Crystal	Space group	expt.	Theory	Energy of formation [eV per atom]
boron monophosphide	R-3m	BP (cubic, F-43m): formation enthalpy = -29 kcal/mol, or -0.629 eV/atom (295 K, from violet phosphorus)	DFT-r2SCAN	-0.4
Sr₂MgCu₄Ge₃	P-4m2	-	DFT-r2SCAN	-0.3